{"formula": "P solute at the (21-31) twin boundary in hexagonal close-packed Ru", "case": "one solute atom per 0.93 nm²", "xc": "RPBE", "remark": "the same calculation in r2SCAN missed its lab check", "segregation energy at the most stable site, relative to a substitutional site in bulk Ru (negative = favorable segregation) [eV]": -1.95}